alpha-quartz SiO2 in P3221, #154, defect pair of a zirconium dopant on a silicon site and a sulfur dopant on an oxygen site, charge +1, spin 1/2, about C1 symmetry, nucleus: O with 2 Si at 1.60 to 1.62 Å, 3.05 Å from the atom with the most spin, the lower in isotropic coupling's size of 2 such by r²SCAN on HSE06 geometries => oxygen-17 quadrupole coupling constant (QCC) -4.78 MHz, N↑ − N↓ in the atom's Voronoi cell 0.015 electrons
HfZrO4 in Pc, #7, nitrogen dopant on an oxygen site, at an O site coordinated by 2 Hf and 1 Zr (mean distance 2.11 Å), magnetic moment 1 μB in charge state 0 and 0 μB in charge state -1, metastable configuration in charge state -1 by HSE06 (remark: one charge is never the lowest (negative U); such values missed their lab check) => emission bandwidth at 0 K for electron capture by a center of charge 0 0.54 eV
otherwise clean Si0.5Ge0.5(001)-(2×1), reaction Cl* + H* → HCl(g) (recombinative desorption) at the two atoms of one dimer (Si-Cl and Si-H), cell cross-section 2.46 nm² parallel to the surface by transition-state theory on HSE06-D3(BJ)//r²SCAN+rVV10 (remark: r2SCAN+rVV10 missed its lab check on barriers; a lower path may exist; one random arrangement of the alloy; the saddle may be that of another motion) => log k (base 10, s⁻¹), 400 °C -5.8, log k (base 10, s⁻¹), 600 °C -1.0, log k (base 10, s⁻¹), 800 °C 2.0, log k (base 10, s⁻¹), 1000 °C 4.1
Ru(acac)3(ads) → Ru(CH3C(O)CHC(CH2)O)(acac)2(ads) + H(ads) on Al-precovered Ru(0001) (13.2 Al/nm²), 1.59 nm² cell, acac: acetylacetonate by harmonic transition-state theory on rev-vdW-DF2 (remark: this method missed its lab check on clean surfaces' barriers; the surface itself rearranges; the search may have missed a lower arrangement of the layer; may be too fast, as any rise to the separated fragments isn't counted) => log10(k_1/s⁻¹), forward step, T = 200 °C 6.9, log10(k_1/s⁻¹), forward step, T = 300 °C 7.9, log10(k_1/s⁻¹), forward step, T = 400 °C 8.6, common logarithm of the reaction probability per molecule striking the surface from the gas at 300 °C 0.0